Simulation summary

compound, symmetry, case, functional, remark, result
InAl7N8, Cm, "neutral Al vacancy (site 2 of 5), 32-atom cell", r²SCAN+rVV10, -, net spin magnetisation per cell 3 Bohr magnetons; largest local spin magnetic moment μ_spin 0.612 Bohr magnetons
hexagonal BaPtTe (barium platinum telluride), No. 194, "neutral O at an interstitial site, calculated in a cell of 24 atoms", HSE06 hybrid DFT, doubtful, net spin magnetisation per cell 0.247 Bohr magnetons; largest local spin magnetic moment μ_spin 0.020 Bohr magnetons
alpha-V2O5, -, "Fe at the vanadium position, 1 of 8 replaced", r2SCAN meta-GGA, -, net spin magnetisation per cell 3 Bohr magnetons; largest local spin magnetic moment μ_spin 1.939 Bohr magnetons
rhombohedral Mg2Y3CrS8 (magnesium yttrium chromium sulfide), No. 166, "As at the S position (next to 1 Mg and 3 Y), 1 of 16 replaced", r²SCAN+rVV10, doubtful, net spin magnetisation per cell 6.997 Bohr magnetons
monoclinic Y2Co2Ga intermetallic, No. 12, "Hg at the Ga position, 1 of 6 replaced", r2SCAN meta-GGA, doubtful, net spin magnetisation per cell 10.64 Bohr magnetons
rhombohedral Y3Sc4N7 (yttrium scandium nitride), No. 166, "neutral Y vacancy (site 1 of 2), calculated in a cell of 42 atoms", r²SCAN+D3(BJ), "doubtful: the moment doesn't fit the electron count, so bands are partly filled on this k-mesh", net spin magnetisation per cell 1.875 Bohr magnetons; largest local spin magnetic moment μ_spin 0.382 Bohr magnetons
rhombohedral Ga7AlAsSb7, No. 160, "neutral Al-on-Sb antisite (site 7 of 7), calculated in a cell of 48 atoms", r²SCAN+D3(BJ), doubtful, net spin magnetisation per cell 0.382 Bohr magnetons; largest local spin magnetic moment μ_spin 0.037 Bohr magnetons
α-P3N5, No. 15, "S at the N position (site 3 of 3), 1 of 30 replaced", GGA-PBEsol, -, net spin magnetisation per cell 1 Bohr magnetons; largest local spin magnetic moment μ_spin 0.131 Bohr magnetons
L12 FePd3, -, "Rh at the Fe position, 1 of 8 replaced", HSE06 hybrid DFT, doubtful, net spin magnetisation per cell 33.07 Bohr magnetons
dreyerite (BiVO4), -, "H at the O position, 1 of 24 replaced", r2SCAN meta-GGA, -, net spin magnetisation per cell 1 Bohr magnetons; largest local spin magnetic moment μ_spin 0.687 Bohr magnetons
24R-SiC, -, "Zn at the Si position (site 1 of 8), 4.17% Zn substitution", r2SCAN meta-GGA, "doubtful: the moment doesn't fit the electron count, so bands are partly filled on this k-mesh", net spin magnetisation per cell 1.75 Bohr magnetons; largest local spin magnetic moment μ_spin 0.308 Bohr magnetons
chalcopyrite AgAlTe2, -, "W at the Ag position, 1 of 8 replaced", r2SCAN meta-GGA, "doubtful: a missing or small moment may come from starting with too little spin, or none", net spin magnetisation per cell 1 Bohr magnetons; largest local spin magnetic moment μ_spin 0.505 Bohr magnetons